Simulation summary

| compound | system | method | remark | result |
|---|---|---|---|---|
| gas-phase reaction HfCp(OH)3 → HfCp(OH)2 + OH | - | CCSD(T)//PBE0-D3(BJ) | not checked against measurements | BDE_298 517.6 kJ/mol |
| the gas-phase reaction TaEt4 → TaEt3 + Et | - | r2SCAN-D4//PBE0-D3(BJ) | a ground state's spin is unsure | BDE_298 262.9 kJ/mol |
| gas-phase reaction Mg(NMe2)2 → Mg(NMe2) + NMe2 | - | ωB97M(2)//PBE0-D3(BJ) | not checked against measurements | BDE_298 272.5 kJ/mol |
| the gas-phase reaction BH3(OMe2) → BH3 + Me2O | - | r2SCAN-D4//PBE0-D3(BJ) | this method missed its lab check | BDE_298 85.6 kJ/mol |
| the gas-phase reaction Ru(CO)4(NH3) → Ru(CO)4 + NH3 | - | CCSD(T)//PBE0-D3(BJ) | - | BDE_298 86.5 kJ/mol |
| gas-phase reaction InH3(NH3) → InH3 + NH3 | - | ωB97M(2)//PBE0-D3(BJ) | this method missed its lab check | BDE_298 74.2 kJ/mol |
| the gas-phase reaction SnH2(py) → SnH2 + pyridine | py: pyridine | CCSD(T)//PBE0-D3(BJ) | not checked against measurements | BDE_298 91.8 kJ/mol |
| gas-phase reaction WCl5(OH) → WCl5 + OH | - | CCSD(T)//PBE0-D3(BJ) | not checked against measurements; spin-orbit coupling is treated only roughly | BDE_298 276.9 kJ/mol |
| the gas-phase reaction MgCp2(SMe2) → MgCp2 + Me2S | - | ωB97M(2)//PBE0-D3(BJ) | not checked against measurements | BDE_298 13.5 kJ/mol |
| the gas-phase reaction ZnCl(NC4H8) → ZnCl + NC4H8 | NC4H8: pyrrolidino | PBE0-D3(BJ) | not checked against measurements | BDE_298 254.9 kJ/mol; ΔrS(298 K, 1 bar) 162 J/(mol K) |
| gas-phase reaction P(NHMe)3 → P(NHMe)2 + NHMe | - | ωB97M(2)//PBE0-D3(BJ) | not checked against measurements | BDE_298 328.0 kJ/mol |
| the gas-phase reaction Sn(NH2)2 → Sn(NH2) + NH2 | - | ωB97M-V//PBE0-D3(BJ) | not checked against measurements | BDE_298 317.3 kJ/mol; G(products) − G(reactants) at 298 K and 1 bar 274 kJ/mol; G(products) − G(reactants) at 500 K and 1 bar 245 kJ/mol; G(products) − G(reactants) at 700 K and 1 bar 217 kJ/mol |
| gas-phase reaction Bi(hmds)3 → Bi(hmds)2 + hmds | hmds: bis(trimethylsilyl)amido | PBE0-D3(BJ) | not checked against measurements | BDE_298 228.9 kJ/mol; ΔrS(298 K, 1 bar) 286 J/(mol K) |
| the gas-phase reaction Ti(NMe2)3(OSiH3) → Ti(NMe2)2(OSiH3) + NMe2 | - | ωB97M-V//PBE0-D3(BJ) | not checked against measurements; unsure, as CCSD(T) disagrees | BDE_298 310.7 kJ/mol; G(products) − G(reactants) at 298 K and 1 bar 251 kJ/mol; G(products) − G(reactants) at 500 K and 1 bar 209 kJ/mol; G(products) − G(reactants) at 700 K and 1 bar 168 kJ/mol |
| gas-phase reaction ReCp(CO)2(PH3) → ReCp(CO)(PH3) + CO | - | ωB97M-V//PBE0-D3(BJ) | not checked against measurements; a ground state's spin is unsure | BDE_298 283.9 kJ/mol; G(products) − G(reactants) at 298 K and 1 bar 237 kJ/mol; G(products) − G(reactants) at 500 K and 1 bar 203 kJ/mol; G(products) − G(reactants) at 700 K and 1 bar 170 kJ/mol |
| gas-phase reaction P(OH)3 → P(OH)2 + OH | - | r2SCAN-D4//PBE0-D3(BJ) | not checked against measurements | BDE_298 423.0 kJ/mol |